Relaxed structures from a DFT study of these cases:
- MoCl5 adsorbed on a full inhibitor layer of butyltrihydroxysilane (bound by Si(nBu)(OH)3 + NH2* → SiC4H11O3* + NH3; 3.4 per nm²) on amorphous Si3N4 with 4.3 NH2 and 4.3 NH per nm²
- the reaction [C4H10O3Si]H* + MoCl5 → [C4H10O3Si]MoCl4* + HCl at a full inhibitor layer of butyltrihydroxysilane (bound by Si(nBu)(OH)3 + NH2* → SiC4H11O3* + NH3; 3.4 per nm²) on amorphous Si3N4 with 4.3 NH2 and 4.3 NH per nm²
- the reaction N-H* + MoCl5 → N-MoCl4* + HCl at a full inhibitor layer of butyltrihydroxysilane (bound by Si(nBu)(OH)3 + NH2* → SiC4H11O3* + NH3; 3.4 per nm²) on amorphous Si3N4 with 4.3 NH2 and 4.3 NH per nm²
- MoCl5 adsorbed on a full inhibitor layer of butyltrihydroxysilane (bound by Si(nBu)(OH)3 + NH2* → SiC4H11O3* + NH3; 3.4 per nm²), less one molecule per cell, on amorphous Si3N4 with 4.3 NH2 and 4.3 NH per nm²
- the reaction [C4H10O3Si]H* + MoCl5 → [C4H10O3Si]MoCl4* + HCl at a full inhibitor layer of butyltrihydroxysilane (bound by Si(nBu)(OH)3 + NH2* → SiC4H11O3* + NH3; 3.4 per nm²), less one molecule per cell, on amorphous Si3N4 with 4.3 NH2 and 4.3 NH per nm²
- the reaction N-H* + MoCl5 → N-MoCl4* + HCl at a full inhibitor layer of butyltrihydroxysilane (bound by Si(nBu)(OH)3 + NH2* → SiC4H11O3* + NH3; 3.4 per nm²), less one molecule per cell, on amorphous Si3N4 with 4.3 NH2 and 4.3 NH per nm²

They can include metastable forms and reference structures, such as a clean host or a free molecule. Learned potentials proposed many of the starting structures, and made any amorphous part.

A slab (C12H55N43O9Si34), relaxed in r2SCAN+rVV10 with the first 39 atoms held:
153
Lattice="10.7284 0 0 0.5929 10.8538 0 0 0 27.5" pbc="T T F"
H 2.188 4.547 6
H 5.754 2.33 6.18
H 10.494 4.261 6.169
H 3.997 7.335 6.398
H 6.981 8.052 6.417
H 3.483 2.948 6.589
H 6.258 10.457 6.727
H 5.228 4.859 6.786
Si 1.007 4.577 6.898
H 1.956 8.568 7.009
H 10.335 1.802 7.178
N 3.734 6.919 7.282
Si 5.192 1.868 7.478
N 3.711 2.662 7.536
N 8.811 6.255 7.483
H 2.967 10.382 7.474
N 5.474 0.144 7.553
H 8.732 0.884 7.605
H 11.187 8.916 7.608
N 0.959 6.191 7.706
Si 7.428 7.49 7.714
N 8.138 0.096 7.828
Si 4.791 5.75 7.882
Si 2.231 7.385 7.867
N 10.335 8.554 8.019
N 1.193 3.546 8.275
Si 10.277 6.88 8.401
N 3.258 10.443 8.433
Si 10.619 2.415 8.501
N 6.178 6.616 8.522
Si 6.697 0.455 8.707
N 6.376 2.136 8.839
Si 2.889 3.427 8.774
Si 9.291 9.658 8.783
Si 8.696 4.95 8.914
N 7.897 8.588 8.904
N 9.094 3.269 8.985
N 3.942 4.813 9.137
N 2.371 7.853 9.543
Si 2.266 0.795 9.618
N 0.548 1.143 9.557
Si 3.482 9.261 9.631
Si 7.496 3.028 9.847
N 9.792 5.967 9.786
N 7.275 4.744 9.894
N 3.09 2.256 9.991
N 4.979 8.641 10.001
Si 6.636 8.933 10.029
Si 6.416 6.196 10.215
N 7.1 10.54 10.335
N 9.643 10.543 10.302
Si 3.92 5.078 10.823
N 3.416 10.554 10.821
Si 10.523 0.278 10.885
Si 1.974 7.05 11.09
N 6.967 7.618 11.132
N 5 6.273 11.223
N 2.296 5.329 11.281
Si 10.022 5.749 11.449
N 7.786 2.465 11.467
Si 8.422 10.36 11.503
Si 3.658 2.444 11.62
N 4.638 3.785 11.607
Si 4.766 7.934 11.614
N 0.969 9.684 11.585
N 0.388 7.049 11.725
N 10.498 4.112 11.812
N 3.056 7.966 12.147
N 4.729 1.265 12.254
N 10.481 1.353 12.263
Si 9.416 2.763 12.287
N 8.973 8.862 12.301
Si 4.374 10.708 12.277
Si 1.419 4.237 12.352
Si 10.637 8.563 12.365
N 2.202 2.693 12.544
H 5.066 4.032 12.495
N 8.714 6.047 12.511
Si 7.92 7.535 12.54
Si 6.445 1.773 12.575
N 5.244 9.278 12.621
Si 2.15 9.353 12.797
N 7.366 0.376 12.89
Si 1.265 1.406 13.212
H 8.525 5.33 13.204
N 2.918 10.819 13.332
H 5.768 9.179 13.477
H 3.437 6.758 13.673
N 0.863 8.769 13.841
H 7.907 10.701 13.758
N 6.196 2.856 13.856
N 9.038 3.202 13.924
O 1.353 4.889 13.86
O 7.124 7.655 13.964
H 6.906 3.496 14.173
H 5.341 2.887 14.393
H 9.873 3.535 14.397
O 3.701 6.106 14.35
H 8.649 2.451 14.486
H 0.962 8.005 14.5
O 0.88 1.787 14.759
H 10.848 9.952 14.804
Si 2.51 5.189 14.986
H 2.686 3.023 15.417
O 3.263 3.797 15.428
O 10.495 10.677 15.408
Si 7.697 8.096 15.453
O 7.939 9.707 15.457
H 8.847 10.062 15.578
H 7.44 5.147 15.704
H 9.245 6.474 15.747
O 9.187 7.43 15.687
H 2.87 10.568 15.684
H 5.706 5.051 15.906
Si 0.376 0.778 15.978
H 0.823 6.609 16.062
H 5.451 7.573 16.212
C 1.684 6.033 16.422
O 2.276 10.75 16.424
H 6.85 2.878 16.536
C 6.648 5.05 16.464
H 3.006 7.736 16.55
C 6.428 7.598 16.708
H 9.554 2.257 17.118
H 1.262 5.269 17.088
C 6.819 3.735 17.213
C 2.608 6.962 17.218
C 10.497 1.775 17.405
C 6.678 6.252 17.402
H 6.376 8.396 17.457
H 0.488 2.586 17.568
H 3.481 6.403 17.579
H 7.739 3.737 17.803
H 10.084 10.027 17.844
H 5.986 3.576 17.902
H 7.642 6.279 17.926
H 1.063 8.212 18.021
H 5.921 6.1 18.18
H 8.283 0.36 18.279
C 1.92 7.642 18.396
H 3.22 9.366 18.509
C 9.814 10.757 18.614
C 10.301 0.978 18.705
H 0.521 0.51 18.991
H 1.514 6.876 19.067
C 2.861 8.564 19.158
H 10.043 1.669 19.516
H 3.729 8.014 19.532
H 8.827 9.271 19.856
C 9.6 10.037 19.938
H 2.368 9.025 20.016
H 10.52 9.547 20.266
H 9.298 10.735 20.723

A slab (C12Cl5H55MoN43O9Si34, net moment 1 μB), relaxed in r2SCAN+rVV10 with the first 39 atoms held:
159
Lattice="10.7284 0 0 0.5929 10.8538 0 0 0 27.5" pbc="T T F"
H 2.188 4.547 6
H 5.754 2.33 6.18
H 10.494 4.261 6.169
H 3.997 7.335 6.398
H 6.981 8.052 6.417
H 3.483 2.948 6.589
H 6.258 10.457 6.727
H 5.228 4.859 6.786
Si 1.007 4.577 6.898
H 1.956 8.568 7.009
H 10.335 1.802 7.178
N 3.734 6.919 7.282
Si 5.192 1.868 7.478
N 3.711 2.662 7.536
N 8.811 6.255 7.483
H 2.967 10.382 7.474
N 5.474 0.144 7.553
H 8.732 0.884 7.605
H 11.187 8.916 7.608
N 0.959 6.191 7.706
Si 7.428 7.49 7.714
N 8.138 0.096 7.828
Si 4.791 5.75 7.882
Si 2.231 7.385 7.867
N 10.335 8.554 8.019
N 1.193 3.546 8.275
Si 10.277 6.88 8.401
N 3.258 10.443 8.433
Si 10.619 2.415 8.501
N 6.178 6.616 8.522
Si 6.697 0.455 8.707
N 6.376 2.136 8.839
Si 2.889 3.427 8.774
Si 9.291 9.658 8.783
Si 8.696 4.95 8.914
N 7.897 8.588 8.904
N 9.094 3.269 8.985
N 3.942 4.813 9.137
N 2.371 7.853 9.543
Si 2.259 0.799 9.612
N 0.543 1.136 9.554
Si 3.47 9.26 9.639
Si 7.495 3.029 9.841
N 9.795 5.968 9.784
N 7.271 4.741 9.881
N 3.1 2.246 9.975
N 4.975 8.669 10.025
Si 6.639 8.931 10.029
Si 6.417 6.192 10.216
N 7.1 10.538 10.335
N 9.642 10.519 10.308
Si 3.912 5.083 10.822
N 3.381 10.562 10.846
Si 10.513 0.271 10.88
Si 1.967 7.049 11.092
N 6.954 7.619 11.136
N 4.996 6.273 11.207
N 2.284 5.334 11.258
Si 10.019 5.759 11.449
N 7.793 2.466 11.453
Si 8.416 10.35 11.516
Si 3.66 2.444 11.604
N 4.618 3.794 11.609
Si 4.781 7.923 11.624
N 0.971 9.699 11.621
N 11.111 7.062 11.735
N 10.507 4.127 11.819
N 3.062 7.963 12.14
N 4.752 1.27 12.21
N 10.45 1.365 12.236
Si 4.455 10.699 12.207
Si 9.401 2.792 12.275
N 8.957 8.852 12.314
Si 1.429 4.25 12.351
Si 10.622 8.567 12.4
N 2.18 2.677 12.482
H 5.056 4.023 12.5
N 8.682 6.024 12.469
Si 6.466 1.787 12.575
Si 7.901 7.518 12.556
N 5.264 9.27 12.638
Si 2.147 9.298 12.808
N 7.368 0.38 12.893
Si 1.2 1.473 13.171
H 8.587 5.368 13.239
N 2.936 10.826 13.334
H 5.605 9.158 13.586
N 6.207 2.901 13.808
H 3.439 6.768 13.779
H 7.889 10.695 13.759
N 9.033 3.235 13.901
O 1.444 4.848 13.871
N 0.864 8.786 13.862
O 7.12 7.577 13.985
H 6.892 3.584 14.085
O 3.785 6.021 14.29
H 3.25 10.827 14.323
H 5.357 2.934 14.36
H 9.84 3.599 14.395
H 8.569 2.547 14.483
H 0.944 8.066 14.571
O 0.839 1.795 14.711
H 10.789 10.033 14.812
Si 2.689 5.01 14.956
O 3.591 3.658 15.088
O 9.366 7.381 15.417
Si 7.823 7.978 15.437
O 7.922 9.605 15.372
O 10.38 10.76 15.361
H 8.754 10.039 15.639
H 3.356 2.915 15.658
H 7.55 4.798 15.73
Cl 4.219 0.744 15.752
H 5.828 5.084 15.918
Si 0.11 0.994 15.955
H 9.556 6.651 16.012
Cl 3.515 8.627 16.107
H 6.521 2.673 16.506
C 6.742 4.854 16.476
H 1.482 6.485 16.506
O 1.359 0.186 16.64
C 1.946 5.492 16.575
H 9.139 2.551 16.708
H 5.798 7.563 16.657
H 1.129 4.785 16.78
C 6.856 7.397 16.891
C 10.051 2.138 17.157
C 6.59 3.518 17.195
H 10.736 2.981 17.303
C 7.044 5.985 17.452
Mo 3.489 10.564 17.54
H 3.696 6.255 17.577
H 3.485 4.517 17.743
C 2.947 5.471 17.737
H 7.09 8.125 17.674
H 5.682 3.511 17.803
H 8.062 5.861 17.846
H 7.893 0.547 17.872
H 7.43 3.34 17.873
H 9.886 10.336 17.9
H 6.386 5.875 18.321
C 8.793 0.292 18.445
C 9.719 1.502 18.52
Cl 5.494 10.071 18.521
Cl 2.804 1.787 18.633
H 10.65 1.213 19.017
C 2.292 5.673 19.096
H 1.7 6.594 19.076
H 9.257 2.265 19.155
Cl 2.335 9.457 19.199
H 1.592 4.848 19.279
H 8.362 9.76 19.771
C 8.996 10.647 19.829
H 3.994 6.589 20.066
C 3.317 5.744 20.218
H 3.918 4.831 20.254
H 7.85 0.558 20.379
H 9.883 10.389 20.411
H 2.843 5.87 21.192

A slab (C12Cl4H54MoN43O9Si34, net moment 1 μB), relaxed in r2SCAN+rVV10 with the first 39 atoms held:
157
Lattice="10.7284 0 0 0.5929 10.8538 0 0 0 27.5" pbc="T T F"
H 2.188 4.547 6
H 5.754 2.33 6.18
H 10.494 4.261 6.169
H 3.997 7.335 6.398
H 6.981 8.052 6.417
H 3.483 2.948 6.589
H 6.258 10.457 6.727
H 5.228 4.859 6.786
Si 1.007 4.577 6.898
H 1.956 8.568 7.009
H 10.335 1.802 7.178
N 3.734 6.919 7.282
Si 5.192 1.868 7.478
N 3.711 2.662 7.536
N 8.811 6.255 7.483
H 2.967 10.382 7.474
N 5.474 0.144 7.553
H 8.732 0.884 7.605
H 11.187 8.916 7.608
N 0.959 6.191 7.706
Si 7.428 7.49 7.714
N 8.138 0.096 7.828
Si 4.791 5.75 7.882
Si 2.231 7.385 7.867
N 10.335 8.554 8.019
N 1.193 3.546 8.275
Si 10.277 6.88 8.401
N 3.258 10.443 8.433
Si 10.619 2.415 8.501
N 6.178 6.616 8.522
Si 6.697 0.455 8.707
N 6.376 2.136 8.839
Si 2.889 3.427 8.774
Si 9.291 9.658 8.783
Si 8.696 4.95 8.914
N 7.897 8.588 8.904
N 9.094 3.269 8.985
N 3.942 4.813 9.137
N 2.371 7.853 9.543
Si 2.264 0.795 9.62
N 0.544 1.141 9.558
Si 3.484 9.262 9.632
Si 7.498 3.026 9.843
N 9.799 5.962 9.785
N 7.276 4.742 9.896
N 3.081 2.26 9.998
N 4.979 8.64 10.009
Si 6.637 8.928 10.03
Si 6.415 6.195 10.214
N 7.098 10.537 10.336
N 9.64 10.54 10.306
Si 3.92 5.081 10.824
N 3.42 10.553 10.818
Si 10.519 0.279 10.887
Si 1.971 7.053 11.09
N 6.983 7.605 11.114
N 5.001 6.274 11.232
N 2.3 5.334 11.29
Si 10.034 5.746 11.448
N 7.797 2.457 11.458
Si 8.418 10.356 11.507
Si 3.652 2.444 11.63
N 4.632 3.786 11.605
Si 4.754 7.937 11.619
N 0.96 9.685 11.59
N 0.388 7.052 11.731
N 10.518 4.112 11.813
N 3.047 7.973 12.143
N 4.732 1.265 12.249
N 10.485 1.354 12.268
Si 9.427 2.766 12.273
N 8.964 8.855 12.309
Si 4.376 10.708 12.28
Si 1.432 4.244 12.376
Si 10.63 8.564 12.371
H 5.076 4.022 12.489
N 8.736 6.045 12.519
Si 7.911 7.522 12.531
Si 6.45 1.771 12.568
N 2.204 2.693 12.569
N 5.257 9.276 12.622
Si 2.149 9.365 12.794
N 7.373 0.379 12.896
H 8.46 5.279 13.125
Si 1.273 1.397 13.223
N 2.914 10.826 13.315
H 5.615 9.137 13.558
H 3.223 6.978 13.728
H 7.87 10.681 13.748
N 6.211 2.873 13.832
N 0.866 8.771 13.85
N 9.027 3.242 13.889
O 1.377 4.912 13.873
O 7.097 7.587 13.947
H 6.884 3.571 14.1
H 5.343 2.941 14.345
H 9.839 3.572 14.4
H 8.538 2.558 14.455
H 1.006 7.988 14.48
O 3.308 6.614 14.632
O 0.828 1.741 14.774
H 10.965 9.846 14.782
Si 2.476 5.278 15.045
H 9.407 6.481 15.034
O 3.599 4.09 15.183
Si 7.782 8.002 15.398
O 7.981 9.619 15.405
O 10.52 10.541 15.421
O 9.289 7.331 15.468
H 8.889 9.973 15.509
H 3.36 3.271 15.632
H 7.565 4.952 15.77
H 5.814 5.135 15.81
Si 10.761 0.949 15.948
Cl 4.198 0.979 16.129
C 6.693 4.976 16.442
H 0.694 6.223 16.422
H 5.631 7.627 16.421
H 8.94 2.444 16.513
H 6.563 2.794 16.501
C 1.558 5.575 16.62
C 6.662 7.517 16.781
O 1.283 0.297 16.942
H 1.139 4.622 16.967
C 9.819 2.078 17.055
H 10.452 2.96 17.219
C 6.565 3.65 17.178
C 6.841 6.138 17.416
H 2.759 7.183 17.425
H 6.796 8.291 17.542
H 7.557 0.623 17.619
H 5.628 3.62 17.738
C 2.409 6.192 17.737
H 9.465 10.338 17.81
Mo 2.734 0.592 17.905
H 7.379 3.522 17.895
H 3.316 5.593 17.893
H 7.821 6.076 17.903
H 6.097 6.019 18.213
C 8.38 0.34 18.285
C 9.366 1.496 18.404
Cl 2.97 2.801 18.415
Cl 4.599 9.625 18.361
H 0.759 6.924 18.898
H 10.236 1.175 18.984
H 8.903 2.3 18.986
C 1.651 6.306 19.055
H 1.287 5.311 19.339
H 7.733 9.929 19.543
C 8.42 10.771 19.639
H 2.823 7.901 19.945
Cl 1.879 0.335 20.036
H 7.283 0.738 20.113
C 2.496 6.886 20.18
H 3.391 6.28 20.346
H 9.225 10.472 20.315
H 1.942 6.925 21.119
